{"compound": "zinc-blende InP", "space_group": "F-43m", "system": "P on In's site next to P on In's site, charge +1, spin 1/2, about C1 symmetry, nucleus: P with 3 P at 2.18 to 2.26 Å, part of the defect, 2.63 Å from the atom with the most spin", "method": "r2SCAN on HSE06 geometries", "remark": "this charge is never the stable one", "Voronoi spin population of the atom [electrons]": 0.229}
{"compound": "a-SiO2/1L-MoS2 heterostructure", "system": "added F atom (bonded to 3 Mo at 2.20 Å; 1.9 Å into the monolayer MoS2 from the interface) at an S vacancy with added 2 F (charge 0; 0.8 Å into the monolayer MoS2 from the interface) in a stack", "method": "PBEsol ΔSCF on HSE06+D3(BJ) geometries", "remark": "atoms' shifts narrowly missed their lab check; one small model of the interface; a final state kept from drawing electrons into an empty level", "F 1s core binding energy relative to E_V of monolayer MoS2, with one-line calibration to experiment [eV]": 685.07}